Simulation summary

At the r2SCAN level, ThCu4Au in F-43m shows a Cu–Cu nearest-neighbor distance of 2.51 Å, a dNN(Cu–Au) of 2.99 Å and a dNN(Th–Cu) of 2.99 Å.
At the r2SCAN+rVV10 level, hexagonal Cs6TcP4 in P63mc, no. 186 shows a dNN(Tc–P) of 2.26 Å and a dNN(Cs–P) of 3.49 Å.
At the r2SCAN+rVV10 level, rhombohedral Rb4La3PuSe8 in R-3m, no. 166 shows a dNN(Pu–Se) of 2.97 Å, a dNN(La–Se) of 3.02 Å and a dNN(Rb–Se) of 3.44 Å.
At the r2SCAN level, orthorhombic ZrTa5Mo6 in Immm, no. 71 shows a dNN(Ta–Mo) of 2.75 Å and a dNN(Zr–Mo) of 2.82 Å.
According to r2SCAN+rVV10, monoclinic CuSnTe2 in P2/m, no. 10 has a dNN(Cu–Te) of 2.54 Å and a dNN(Sn–Te) of 3.01 Å.
According to r2SCAN+rVV10, rhombohedral Sr2PbUS6 in R3, no. 146 has a dNN(U–S) of 2.55 Å, a dNN(Pb–S) of 2.82 Å and a dNN(Sr–S) of 2.93 Å.
At the r2SCAN level, BiCd2SbO6 in R3 shows a dNN(Sb–O) of 1.98 Å, a dNN(Cd–O) of 2.23 Å and a dNN(Bi–O) of 2.26 Å.
According to r2SCAN, orthorhombic Mn11Ge8 in Pnma, no. 62 has a dNN(Mn–Ge) of 2.43 Å and a Mn–Mn nearest-neighbor distance of 2.50 Å.
At the r2SCAN+rVV10 level, monoclinic KGdSiTe4 in P21, no. 4 shows a dNN(Si–Te) of 2.48 Å, a dNN(Gd–Te) of 3.14 Å and a dNN(K–Te) of 3.54 Å.
According to r2SCAN, orthorhombic Ag2Cr3TaS8 in Pmna, no. 53 has a dNN(Cr–S) of 2.41 Å, a dNN(Ag–S) of 2.42 Å and a dNN(Ta–S) of 2.45 Å.
At the r2SCAN level, YScMgZn in P4mm shows a dNN(Sc–Zn) of 2.87 Å, a dNN(Y–Zn) of 3.11 Å and a dNN(Sc–Mg) of 3.14 Å.
According to r2SCAN+rVV10, ScSI in Pmmn has a dNN(Sc–S) of 2.55 Å and a dNN(Sc–I) of 2.88 Å.
According to r2SCAN+rVV10, orthorhombic BaAg2SbSe4 in I222, no. 23 has a dNN(Ag–Se) of 2.57 Å, a dNN(Sb–Se) of 2.64 Å and a dNN(Ba–Se) of 3.40 Å.
At the r2SCAN level, rhombohedral YRhAl4Ge2 in R-3m, no. 166 shows a dNN(Rh–Al) of 2.50 Å, a dNN(Al–Ge) of 2.57 Å and a dNN(Y–Ge) of 2.94 Å.
According to r2SCAN, hexagonal Sc3Pt2Au3 in P-62m, no. 189 has a dNN(Sc–Pt) of 2.74 Å and an Au–Au nearest-neighbor distance of 2.85 Å.
At the r2SCAN level, monoclinic RaZr2F10 in C2/c, no. 15 shows a dNN(Zr–F) of 1.97 Å and a dNN(Ra–F) of 2.77 Å.
At the r2SCAN+rVV10 level, monoclinic TaNi2Te2Se in P21/m, no. 11 shows a dNN(Ni–Se) of 2.38 Å, a dNN(Ni–Te) of 2.51 Å and a dNN(Ta–Se) of 2.58 Å.
According to r2SCAN+rVV10, cubic trimagnesium diantimonide (Mg3Sb2) in Ia-3, no. 206 has a dNN(Mg–Sb) of 2.81 Å.
According to r2SCAN+rVV10, Tl2RuBrCl5 in Fmm2 has a dNN(Ru–Cl) of 2.30 Å, a dNN(Ru–Br) of 2.48 Å and a dNN(Tl–Br) of 3.41 Å.
According to r2SCAN, tetragonal Ta14W in P42/mnm, no. 136 has a Ta–Ta nearest-neighbor distance of 2.65 Å and a dNN(Ta–W) of 2.72 Å.
At the r2SCAN level, LaNiC in P42/mmc shows a dNN(Ni–C) of 1.84 Å and a dNN(La–C) of 2.66 Å.
At the r2SCAN level, hexagonal Ti6Sb2S in P-62m, no. 189 shows a dNN(Ti–S) of 2.44 Å and a dNN(Ti–Sb) of 2.77 Å.
At the r2SCAN+rVV10 level, monoclinic CsCeGaSe4 in P21/m, no. 11 shows a dNN(Ga–Se) of 2.36 Å, a dNN(Ce–Se) of 2.84 Å and a dNN(Cs–Se) of 3.46 Å.
According to r2SCAN+rVV10, Y6PtAs2Te3 in C2/m has a dNN(Y–Pt) of 2.80 Å, a dNN(Y–As) of 2.85 Å and a dNN(Y–Te) of 3.10 Å.
According to r2SCAN+rVV10, monoclinic C8H16Au2N8Ni in C2/m, no. 12 has a dNN(N–H) of 1.02 Å, a dNN(C–H) of 1.09 Å, a dNN(C–N) of 1.16 Å, a dNN(Au–C) of 1.98 Å and a dNN(Ni–N) of 2.09 Å.
According to r2SCAN+rVV10, monoclinic CdSbO2F in P21/m, no. 11 has a dNN(Sb–O) of 1.96 Å and a dNN(Cd–F) of 2.15 Å.
According to r2SCAN+rVV10, Ba2PdP2 in C2/m has a P–P nearest-neighbor distance of 2.25 Å, a dNN(Pd–P) of 2.42 Å and a dNN(Ba–P) of 3.23 Å.
According to r2SCAN, orthorhombic Y6Ni2Sb in Immm, no. 71 has a Ni–Ni nearest-neighbor distance of 2.53 Å, a dNN(Y–Ni) of 2.71 Å and a dNN(Y–Sb) of 3.05 Å.
At the r2SCAN level, monoclinic VCrSi4 in C2/m, no. 12 shows a dNN(Cr–Si) of 2.49 Å, a Si–Si nearest-neighbor distance of 2.49 Å and a dNN(V–Si) of 2.53 Å.
At the r2SCAN level, rhombohedral Na3Ag3ZnF8 in R-3m, no. 166 shows a dNN(Zn–F) of 2.04 Å, a dNN(Na–F) of 2.25 Å and a dNN(Ag–F) of 2.48 Å.
At the r2SCAN level, orthorhombic BaBr2·H2O in Pnma, no. 62 shows a dNN(O–H) of 0.97 Å, a dNN(H–Br) of 2.63 Å and a dNN(Ba–O) of 2.84 Å.
According to r2SCAN+rVV10, C13H10ClNO in P-1 has a dNN(H–N) of 1.02 Å, a dNN(C–H) of 1.08 Å, a dNN(C–O) of 1.23 Å, a C–C nearest-neighbor distance of 1.39 Å and a dNN(C–Cl) of 1.74 Å.